First-principles data

CaBe2Ge2-type LaNi$_{2}$As$_{2}$ / rSCAN / DOS within ~0.4 eV of E$_{F}$: 0.461 states/eV per atom
3R-niobium(IV) sulfide, 2D sheet, 5 layers / rev-vdW-DF2 / vacuum work function: 6.34 eV
trigonal Ag$_{5}$In$_{3}$ (11-20) surface (P-3m1), 6.2 Å film / DFT-LDA / vacuum work function: 4.22 eV
monoclinic Ga$_{2}$ScAl$_{3}$B$_{2}$N$_{8}$ (Cm) / rev-vdW-DF2 (remark: doubtful: it includes the strain energy of another functional's geometry) / mixing enthalpy with respect to Aem2 GaAl$_{2}$BN$_{4}$ and Aem2 GaSc$_{2}$BN$_{4}$: 44.12 meV/atom
orthorhombic Ni$_{3}$Sn (100) surface (Pmmn), 10.5 Å film / DFT-LDA (remark: doubtful: it includes the strain energy of another functional's geometry) / specific surface energy: 1.85 J m-2
rhombohedral antimony(III) iodide (R-3), 2D sheet, 3 layers / HSE06 hybrid DFT / conduction band minimum below the vacuum level: 3.83 eV
Hg2ZnSeTe2 (Imm2), neutral Te interstitial, 30-atom cell, from the pure elements / DFT (PBE) (remark: doubtful: it includes the strain energy of another functional's geometry) / ΔE$_{f}$: 1.94 eV
tetragonal Ga$_{2}$AlAs$_{2}$P (I-4m2), neutral As antisite on the Al site, 30-atom cell / DFT (PBE) / mean radial displacement of the defect's first coordination shell (positive outward): 0.139 Å / largest displacement of a host atom: 0.139 Å
cubic aluminium (111) surface (Fm-3m), 7.0 Å film / DFT (PBEsol) / vacuum work function: 3.98 eV; vs expt.: work function = 4.25 eV (single crystal, (111) face, clean surface)
PbGe2SeTe2 (P3m1), neutral Ge-on-Pb antisite, 24-atom cell, from the pure elements / r2SCAN meta-GGA / ΔE$_{f}$: 0.87 eV
rocksalt tin antimonide (Fm-3m), Si substituting for Sb, 1 in 16 / DFT (PBEsol) / a: 6.060 Å / average nearest-neighbor distance at the 6-coordinate dopant site: 2.875 Å / volumetric strain based on volume per atom: -1.478 %
tetragonal TiCoNiSi$_{6}$ (100) surface (I4mm), 7.2 Å film / r2SCAN meta-GGA / vacuum work function: 4.76 eV